{"compound": "the asymmetric 69° grain boundary (-3 -7 5)/(3 -1 11) in L10 TiAl", "method": "DFT (r2SCAN)", "remark": "without spin, though a magnetic state lies lower", "excess volume per area, ΔV/A [Å]": 0.29, "minimum Al–Al separation [Å]": 2.55, "d_min(Al-Ti) [Å]": 2.59, "minimum Ti–Ti separation [Å]": 2.54}